First-principles data

hexagonal VCr<sub>2</sub>AlC<sub>2</sub> (P6<sub>3</sub>/mmc, no. 194) by r²SCAN -> net magnetic moment μ 0.58 μB/atom
MgPtIn2 (Fm-3m) by r²SCAN -> net magnetic moment μ 0.00 μB/atom
hexagonal MgThN<sub>2</sub> (P6<sub>3</sub>/mmc, no. 194) by r²SCAN -> net magnetic moment μ 0.00 μB/atom
cubic LaPtSb (F-43m, no. 216) by r²SCAN -> net magnetic moment μ 0.00 μB/atom
triclinic Re<sub>2</sub>Sb<sub>4</sub>O<sub>13</sub> (P-1, no. 2) by r2SCAN+rVV10 -> net magnetic moment μ 0.00 μB/atom
tetragonal KNaH<sub>2</sub> (I-4m2, no. 119) by r2SCAN+rVV10 -> net magnetic moment μ 0.00 μB/atom
rhombohedral Cs<sub>3</sub>Au<sub>3</sub>As<sub>2</sub> (R-3m, no. 166) by r2SCAN+rVV10 -> net magnetic moment μ 0.00 μB/atom
tetragonal FeIr<sub>4</sub> (I4/mmm, no. 139) by r²SCAN -> net magnetic moment μ 0.00 μB/atom
Li3Si (Fm-3m) by r²SCAN -> net magnetic moment μ 0.00 μB/atom
BaMgTa2O6 (R3) by PBEsol -> net magnetic moment μ 0.00 μB/atom
orthorhombic Na<sub>2</sub>Ca<sub>3</sub>AuSb<sub>3</sub> (Imm2, no. 44) by HSE06 -> net magnetic moment μ 0.00 μB/atom
orthorhombic CaV<sub>3</sub>O<sub>7</sub> (Pnma, no. 62) by r2SCAN+U -> net magnetic moment μ 0.00 μB/atom
Zn3AlAsTe3 (R3m) by r2SCAN+rVV10 -> net magnetic moment μ 0.00 μB/atom
tetragonal Pt<sub>5</sub>SnGe (P4/mmm, no. 123) by r²SCAN -> net magnetic moment μ 0.00 μB/atom
tetragonal RbKCl<sub>2</sub>F<sub>2</sub> (I4mm, no. 107) by r²SCAN -> net magnetic moment μ 0.00 μB/atom
tetragonal RbMnSb (P4/nmm, no. 129) by r²SCAN -> net magnetic moment μ 0.00 μB/atom
orthorhombic AgAu<sub>2</sub>I<sub>3</sub> (C222<sub>1</sub>, no. 20) by r2SCAN+rVV10 -> net magnetic moment μ 0.00 μB/atom
hexagonal InAlS<sub>3</sub> (P6<sub>1</sub>, no. 169) by r2SCAN+rVV10 -> net magnetic moment μ 0.00 μB/atom
tetragonal AcHS (P4/nmm, no. 129) by r²SCAN -> net magnetic moment μ 0.00 μB/atom
tetragonal Bi<sub>3</sub>O<sub>2</sub>S<sub>2</sub>I (I4mm, no. 107) by r2SCAN+rVV10 -> net magnetic moment μ 0.00 μB/atom
orthorhombic NaTh<sub>2</sub>N<sub>3</sub> (Immm, no. 71) by r2SCAN+rVV10 -> net magnetic moment μ 0.00 μB/atom
CoCuBe2 (P4/mmm) by r²SCAN -> net magnetic moment μ 0.00 μB/atom
hexagonal Ba<sub>5</sub>In<sub>5</sub>Bi (P-6m2, no. 187) by r²SCAN -> net magnetic moment μ 0.00 μB/atom
rhombohedral Ca<sub>3</sub>PbS<sub>4</sub> (R-3m, no. 166) by HSE06 -> net magnetic moment μ 0.00 μB/atom